DFT results

formula & space group & case & functional & remark & formation energy E$_f$ [eV] \\
\hline
ordered Sn$_{0.1875}$Ge$_{0.75}$Si$_{0.0625}$ & Pm & neutral germanium antisite on the tin site (Ge$_{Sn}$) (next to 4 Ge), pure-element reservoirs, 32-atom supercell & DFT (r2SCAN) & - & 0.0 \\
MgCu$_5$Ga$_2$ & P4/mmm & neutral oxygen interstitial (O$_{i}$), pure-element reservoirs, 32-atom supercell & GAM & doubtful: it includes the strain energy of another functional's geometry & 0.7 \\
YAu$_8$Al$_4$ & C2/m & neutral hydrogen interstitial (H$_{i}$), pure-element reservoirs, 26-atom supercell & r²SCAN+SOC & doubtful: it includes the strain energy of another functional's geometry & 0.8 \\
Y$_5$Bi$_4$Te & I4/m & neutral yttrium antisite on the bismuth site (Y$_{Bi}$), pure-element reservoirs, 30-atom supercell & MACE-MPA-0 (machine-learned potential) & - & 4.6 \\
TiMo$_6$Al & C2/m & neutral molybdenum vacancy (V$_{Mo}$) (next to 1 Al, 10 Mo and 3 Ti), pure-element reservoirs, 24-atom supercell & AM05 & doubtful: it includes the strain energy of another functional's geometry & 4.0 \\
ScRh$_2$Si & I4/mmm & neutral scandium antisite on the rhodium site (Sc$_{Rh}$), pure-element reservoirs, 32-atom supercell & DFT-PBEsol & - & 1.7 \\
Fe3PtPd3Ni5 & Pm & neutral Ni-on-Pd antisite (next to 4 Fe, 3 Ni, 3 Pd and 2 Pt), 24-atom cell, from the pure elements & DFT-PBEsol & - & 0.0 \\
Ba$_2$Lu$_2$O$_5$ & Ima2 & neutral lithium interstitial (Li$_{i}$), pure-element reservoirs, 36-atom supercell & WC & doubtful: it includes the strain energy of another functional's geometry & 1.1 \\
Sc$_4$IrNi$_2$Zn & R$\bar{3}$m & neutral zinc antisite on the iridium site (Zn$_{Ir}$), pure-element reservoirs, 32-atom supercell & DFT (LDA) & doubtful: it includes the strain energy of another functional's geometry & 1.6 \\
K$_3$TiNb$_2$O$_9$ & P$\bar{3}$m1 & neutral oxygen vacancy (V$_{O}$) (next to 2 Nb), pure-element reservoirs, 30-atom supercell & DFT-PBEsol & - & 0.2 \\
Ga$_6$Al$_2$P$_3$As$_5$ & Pm & neutral arsenic vacancy (V$_{As}$) (site 2 of 5), pure-element reservoirs, 32-atom supercell & AM05 & doubtful: it includes the strain energy of another functional's geometry & 3.5 \\
CuBiMo$_2$O$_8$ & P1 & neutral bismuth antisite on the molybdenum site (Bi$_{Mo}$) (5-fold site), pure-element reservoirs, 36-atom supercell & WC & doubtful: it includes the strain energy of another functional's geometry & 4.9 \\
ZrSn$_3$S$_5$Se$_3$ & P3m1 & neutral selenium antisite on the tin site (Se$_{Sn}$) (site 3 of 3), pure-element reservoirs, 36-atom supercell & r²SCAN+D3(BJ) & - & 2.2 \\
CaZnSbH & P3m1 & neutral antimony vacancy (V$_{Sb}$), pure-element reservoirs, 36-atom supercell & DFT (r2SCAN) & doubtful & 2.8 \\
YInSnBr6 & P312 & neutral Sn interstitial, 27-atom cell, from the pure elements & OFR2 & doubtful: it includes the strain energy of another functional's geometry & 1.3 \\
YZn6Ga2 & P4/mmm & neutral Ga-on-Y antisite, 36-atom cell, from the pure elements & optPBE-vdW & doubtful: it includes the strain energy of another functional's geometry & 2.9 \\
NbRu$_2$Fe & P4/mmm & neutral ruthenium vacancy (V$_{Ru}$), pure-element reservoirs, 32-atom supercell & DFT (r2SCAN) & - & 2.0 \\
Hf$_2$WIrO$_8$ & Cmmm & neutral tungsten antisite on the hafnium site (W$_{Hf}$), pure-element reservoirs, 24-atom supercell & vdW-DF-cx & doubtful: it includes the strain energy of another functional's geometry & 5.3 \\
AgZn$_5$ & P$\bar{6}$2m & neutral zinc vacancy (V$_{Zn}$) (next to 2 Ag and 10 Zn), 36-atom host supercell, Zn-rich regime & DFT-PBEsol & doubtful & 0.3 \\
Ag2In & P-6m2 & neutral In vacancy (site 3 of 3), 48-atom cell, Ag-rich & r²SCAN+D3(BJ)-ATM+SOC & doubtful: it includes the strain energy of another functional's geometry & 0.6 \\
La2Pd4Zn3In & P-4m2 & neutral La vacancy, 30-atom cell, from the pure elements & r²SCAN+SOC & doubtful: it includes the strain energy of another functional's geometry & 3.7 \\
HgSnS & P$\bar{1}$ & neutral interstitial sulfur (S$_{i}$), pure-element reservoirs, 36-atom supercell & BLYP & doubtful: it includes the strain energy of another functional's geometry & 1.2 \\
HfTiCo2Cu2Al2 & P-4m2, No. 115 & neutral Va_Al center (14-fold site), 32-atom cell, from the pure elements & DFT (r2SCAN) & - & 3.3 \\
YAuIn & P31m & neutral gold vacancy (V$_{Au}$) (next to 6 In and 3 Y), pure-element reservoirs, 27-atom supercell & MACE-MPA-0 (machine-learned potential) & - & 1.5 \\
PbBrI & R-3m & neutral Br interstitial, 24-atom cell, from the pure elements & vdW-DF-C09 & doubtful: it includes the strain energy of another functional's geometry & 0.0 \\
Y6P5As & C2/m & neutral P vacancy (site 1 of 3), 36-atom cell, from the pure elements & DFT (LDA) & doubtful: it includes the strain energy of another functional's geometry & 3.5 \\
Mg$_3$Y$_3$CuZnGa & P3 & neutral magnesium vacancy (V$_{Mg}$), pure-element reservoirs, 27-atom supercell & r²SCAN+D3(BJ) & - & 1.9 \\
Tl$_3$In$_2$I$_5$ & C2/m & neutral iodine vacancy (V$_{I}$) (next to 1 In and 5 Tl), pure-element reservoirs, 30-atom supercell & DFT (r2SCAN) & doubtful & 3.0 \\
K2Li3I5 & C2/m & neutral Li vacancy (6-fold site), 30-atom cell, from the pure elements & PET-OMat-S (machine-learned potential) & - & 2.3 \\
AgCu$_3$ & P4/mmm & neutral copper vacancy (V$_{Cu}$) (next to 12 Cu), 32-atom host supercell, Cu-rich regime & DFT (LDA) & doubtful: it includes the strain energy of another functional's geometry & 1.7 \\
NaHgF$_3$ & R3c & neutral sodium antisite on the mercury site (Na$_{Hg}$), pure-element reservoirs, 40-atom supercell & DFT-PBEsol & doubtful & -1.8 \\
In$_3$Ga$_5$Se$_5$S$_3$ & P3m1 & neutral selenium vacancy (V$_{Se}$) (site 1 of 5), pure-element reservoirs, 64-atom supercell & r²SCAN+D4 & - & 3.3 \\